First-principles data

Within DFT-r2SCAN, WP (tungsten phosphide) (space group P6_3/mmc, #194) (remark: doubtful: it includes the strain energy of another functional's geometry) is found to have an energy per atom referenced to the WC-type structure of 80.86 meV/atom.